tetragonal RhZr2Mg in P4mm, +1.5% uniaxial strain along [110], other dimensions held by MS-B86bl → density of states within about 0.2 eV of the Fermi level 0.506 states/eV per atom, mean Fermi velocity 3.901 10⁵ m/s, energy relative to the unstrained cell 2.100 meV/atom, uniaxial stress, positive in tension 2.480 GPa
cubic Ir3Ru in Pm-3m by LDA → density of states within about 0.2 eV of the Fermi level 0.924 states/eV per atom, mean Fermi velocity 6.447 10⁵ m/s
tetragonal NiPdMg2 in P4/mmm by PBEsol+DMFT → largest lasting moment of a d shell in the paramagnet 0.041 μB, largest instantaneous moment of a d shell 0.842 μB, mass enhancement of the quasiparticles 1.108
rhombohedral Al2ScYO6 in R-3 by r²SCAN → volume 11.7 Å³/atom
tetragonal ZnBeSe2 in I-42d by PET-OMAD-S (machine-learned potential) → volume 19.4 Å³/atom
tetragonal PdRuSc2 in P4/mmm by PET-OMat-S (machine-learned potential) (remark: without LO-TO splitting) → top optical phonon 314 cm-1
rhombohedral Ga5InB2Sb8 in R3m, -3% uniaxial strain along [11-20], other dimensions held by HISS → energy relative to the unstrained cell 8.803 meV/atom, uniaxial stress, positive in tension -3.821 GPa
tetragonal Al3Ni2Mo in P4/mmm by WC → density of states within about 0.2 eV of the Fermi level 0.470 states/eV per atom
tetragonal Au3AgY2Mg2 in I4mm by HSE (remark: without LO-TO splitting) → top optical phonon 224 cm-1
3R-cuprous aluminate, -1% biaxial strain in the (11-20) plane by DD-RSH-CAM → theoretical band gap 4.36 eV
triclinic Bi2Sb4As3Se3 in P-1 by MACE-MPA-0 (machine-learned potential) → elastic Debye temperature 159.5 K
rhombohedral HgPbNa2Cl6 in R3, -1.5% uniaxial strain along [1-100] by MACE-MPA-0 (machine-learned potential) → volume 28.1 Å³/atom